Computed values

- amorphous In-Ga oxide (In:Ga = 1:2), O atom (bonded to 3 Ga; 2.46 Å from the defect) at interstitial H (charge -1; as a hydroxyl; nearest metals Ga at 2.3 Å, Ga at 2.4 Å, Ga at 2.6 Å, Ga at 3.0 Å and In at 3.3 Å): r²SCAN (remark: such values missed their lab check; a learned potential made the glass; metals trap two of the electrons, and in HSE06 such forms are almost never as stable as charge +1) quadrupole coupling C_Q of ¹⁷O 6.74 MHz, field-gradient asymmetry η 0.13
- Fe segregant at the O-terminated Mo(110)/SiO<sub>2</sub>(0001) coincidence interface (SiO<sub>2</sub> as α-quartz), one solute atom per 1.19 nm², matched at 17:6 surface cells, rotated by 4.7°, SiO2 strained by -0.9% and -4.3%: RPBE (remark: the same calculation in r2SCAN missed its lab check; an idealized interface, with no sites tried inside the SiO2; the partner has distorted; the conductor would break within itself first; the fracture surfaces are metastable; the bare oxygen-rich face may have a lower form) Rice-Wang change in the work of separation per solute atom (negative if embrittling) (solute on the Mo fracture surface) 0.06 eV
- amorphous GaZnO_x (Ga/Zn = 2/1), hydroxyl's O at an O vacancy holding two H (charge +2): HSE06 ΔSCF on r2SCAN geometries (remark: a learned potential made the glass; without the cell's charged background, about 0.2 eV higher per unit of positive charge; some sites include a lasting rearrangement of the glass) core-level O 1s binding-energy shift (relative to its element's mean in the defect-free film, mean over 8 sites) 1.82 eV, core-level O 1s binding-energy shift (relative to its element's mean in the defect-free film, lowest of 8 sites) 0.66 eV, core-level O 1s binding-energy shift (relative to its element's mean in the defect-free film, highest of 8 sites) 2.22 eV
- α-quartz SiO<sub>2</sub>, substitutional Hg on the Si site, charge +1, spin 3/2, about C1 symmetry, nucleus: Hg with 2 O at 1.93 to 1.98 Å, part of the defect, 2.49 Å from the atom with the most spin: DD-PBE0 on HSE06 geometries (remark: a lower, rearranged state exists; the ground state is unsure) net spin on the atom (in its Voronoi cell) 0.058 electrons
- amorphous In-Ga-Zn-O (In:Ga:Zn = 1:4:1), O atom (bonded to 3 In and 1 Ga at 1.83 to 2.48 Å), defect-free, quenched sample 4: HSE06 on r2SCAN geometries (remark: such values missed their lab check; a learned potential made the glass) quadrupole coupling C_Q of ¹⁷O -2.65 MHz
- Zr(NEtMe)4 adsorbed on a free monolayer of MoS2, with one top S in 16 missing, coverage 0.72 per nm², intact: r2SCAN+rVV10 (remark: the gap nearly closes, so it's sensitive to the cell and method) net Bader charge on the adsorbate 0.08 e, vacuum level shift on adsorption -0.39 eV
- amorphous In-Zn oxide (In:Zn = 5:1), O atom (bonded to 4 In; 2.97 Å from the defect) at an O vacancy holding one H (charge +1; as H on metal; the missing O was bonded to 3 In and 1 Zn; nearest metals In at 1.8 Å, In at 2.0 Å, Zn at 2.2 Å, In at 2.4 Å and In at 3.4 Å): LAK on r2SCAN geometries (remark: such values missed their lab check; a learned potential made the glass; includes a lasting rearrangement of the glass) quadrupole coupling C_Q of ¹⁷O -2.53 MHz
- titanium silicide Ti<sub>5</sub>Si<sub>3</sub> (#193), Mn5Si3-type structure, in tension along [2-1-10], other stresses relaxed: RPBE (remark: not checked against measurements) engineering tensile strain at the peak stress 20 %
- the gas-phase dissociative ionization e⁻ + Sc(NMe2)3 → Sc(NMe2)2⁺ + NMe2 + 2 e⁻: B2GP-PLYP-D3(BJ)//ωB97X-D3(BJ) (remark: not checked against measurements) thermochemical threshold energy at 0 K 9.09 eV
- gallium arsenide GaAs, substitutional C on the As site paired with substitutional Si on the Ga site, charge 0, C3v symmetry, local vibrational mode: the highest of 4, shared by the defect's C and Si: r²SCAN harmonic wavenumber 641 cm-1, harmonic wavenumber (64-site cell, one k-point) 651 cm-1, harmonic wavenumber (³⁰Si in place of ²⁸Si at the defect's Si) 637 cm-1, harmonic wavenumber (¹³C in place of ¹²C at the defect's C) 621 cm-1
- 2H-MoTe2 (P63/mmc), Ga on Mo's site: r2SCAN+rVV10 (remark: this charge state isn't settled) Bader charge of the Ga atom (defect charge +1) 0.45 e, Bader charge of the Ga atom (defect charge 0) 0.59 e, Bader charge of the Ga atom (defect charge -1) 0.69 e
- dissociation of adsorbed O<sub>2</sub> into 2 adsorbed O on Ru(0001) precovered with 3.1 N,N'-dimethylacetamidinate per nm², 1.59 nm² cell, Me-amd: N,N'-dimethylacetamidinate: r2SCAN+rVV10//rev-vdW-DF2 (remark: the same calculation in rev-vdW-DF2 missed its lab check on clean surfaces' barriers) activation barrier from the adsorbed reactant 0.13 eV, reverse activation barrier from the separately adsorbed products 3.82 eV
- gallium phosphide GaP, Ga monovacancy, net spin 1 μB at charge -2 and 0 μB at charge -3: r²SCAN (remark: the carrier changes its orbital on the way; from an extrapolated curve; such barriers missed their lab check, and real ones can be far lower) classical capture barrier from the configuration-coordinate curves (electron capture at charge -2) 0.47 eV
- amorphous GaZnO_x (Ga/Zn = 1/2), 48 Zn atoms, defect-free, quenched sample 4: HSE06 on r2SCAN geometries (remark: such values missed their lab check; a learned potential made the glass) mean size of the quadrupole coupling C_Q of ⁶⁷Zn (over all) 26.4 MHz, mean size of the quadrupole coupling C_Q of ⁶⁷Zn (over the 4 bonded to 3 O) 52.2 MHz, mean size of the quadrupole coupling C_Q of ⁶⁷Zn (over the 36 bonded to 4 O) 24.5 MHz, mean size of the quadrupole coupling C_Q of ⁶⁷Zn (over the 8 bonded to 5 O) 22.1 MHz
- bare Pnma-NiSi(010) (shortest cell edge along b), surface Si atom (bonded to 4 Ni and Si, and to O of the adsorbate; 0.1 Å above the adsorbate-free surface's top heavy atom; one of 3 alike) beside intact adsorbed Ti(OMe)4, coverage 0.89 per nm²: r2SCAN+rVV10 (remark: the thin slab distorts; the surface is metastable, as it has a lower form; partly dissociated, with a bond stretched by over 18%) shortest bond length Si-Ni 2.22 Å, longest bond length Si-Ni 2.39 Å, bond length Si-Si 2.48 Å, bond length Si-O (to the adsorbate) 1.73 Å
- gas-phase ligand-exchange TS for ReF<sub>6</sub> + AlH(CH<sub>3</sub>)<sub>2</sub> → ReHF<sub>5</sub> + Al(CH<sub>3</sub>)<sub>2</sub>F, doublet path, step 2 of 2: ωB97X-D3(BJ) magnitude of the imaginary frequency 72 cm-1, total Hirshfeld charge on the first reactant's atoms -0.30 e, net spin population on the first reactant's atoms 1.01